First-principles data

An added F atom (bonded to 1 Si at 1.58 Å; 5.1 Å into the amorphous SiO2 from the interface) at a Si dangling bond (backed by three O) with added F (charge 0; 5.6 Å into the amorphous SiO2 from the interface) in a stack of model of the nitrided Si(001)–SiO2 interface was studied in PBEsol ΔSCF on HSE06 geometries (remark: atoms' shifts narrowly missed their lab check; one small model of the interface), where its core-level F 1s binding energy (from the valence band maximum of Si, calibrated to one measured line) equals 686.71 eV.

Within r2SCAN+rVV10, SiH(NMe2)3 adsorbed on amorphous InGaZnO4 with 6.9 OH per nm² (adsorbed without dissociation, 0.86/nm²) (remark: one small patch, and a learned potential made the glass; the surface is metastable, as it has a lower form; at best metastable, as a reacted form is lower in r2SCAN+rVV10) is found to have a shortest bond from adsorbate N to surface Ga of 2.04 Å, a shortest bond from adsorbate Si to surface O of 1.92 Å, a shortest hydrogen bond (O-H···N, from the surface's H to the acceptor) of 1.87 Å, a largest change in Si-N bond length on adsorption of 0.171 Å, a largest change in C-N bond length on adsorption of 0.036 Å and a largest change in C-H bond length on adsorption of -0.010 Å.

Within HSE06, NH on P's site in free-standing monolayer phosphorene (remark: a charge is only barely stable) is found to have a most stable charge with Fermi level in mid gap of 0.00 e, a highest stable charge of 1 e and a lowest stable charge of -1 e.

The etch step (*Si)(*SiH)2SiH + HF(g) + H2O(g) → (*SiH)2SiHF + *SiH + H2O(g) (HF breaking the Si-Si back bond, with H2O as the proton's relay) on Si(110) surface with each topmost Si atom bonded to one H atom (1.25 nm² surface cell) was studied in HSE06-D3(BJ)//r2SCAN+rVV10 (remark: not checked against measurements), where its co-adsorption energy of both molecules before reaction (negative if bound) equals -0.65 eV, its reaction energy (from the separated reactants to the separated products) equals -0.42 eV, its reaction energy (from the separated reactants to the separated products, at the best site found) equals -0.50 eV, its reaction energy (from the separated reactants to the adsorbed products, before desorption) equals -0.63 eV and its desorption energy of the gaseous product equals 0.21 eV.

A Cu-for-Mg substitution (CuMg) in rock-salt MgO (most stable geometry for each charge state) was studied in DD-r2SCAN (remark: not checked against measurements), where its isotropic principal value of the elastic dipole (positive if it expands the crystal) (charge -1, Fermi level at the valence band top) equals 5.2 eV.

the gas-phase DEA reaction ZrOF2 + e⁻ → ZrOF⁻ + F was studied in r2SCAN-D4//ωB97X-D3(BJ) (remark: not checked against measurements), where its thermochemical threshold energy at 0 K equals 5.11 eV.

Within RPBE//rev-vdW-DF2, the reaction cyclo[CH2CH2CH2CHCHCH]* → chd* + H* on Mo(111) (chd: 1,3-cyclohexadiene) is found to have an activation barrier from the adsorbed reactant of 0.35 eV.

defect complex of an oxygen vacancy and an added nitrogen atom near the a-HfO2/a-InGa3Zn2O8 heterointerface (at a depth of 0.2 Å in amorphous HfO2 from interface 1) was studied in HSE06 (remark: one site in one model; one charge is only metastable; the glass itself may hold the carrier; includes a wider rearrangement of the stack; its depth differs with its charge; this method missed its lab check), where its transition level above valence band of amorphous InGa3Zn2O8 (+2/+1) equals 3.35 eV and its transition level above valence band of amorphous InGa3Zn2O8 (+1/0) equals 3.29 eV.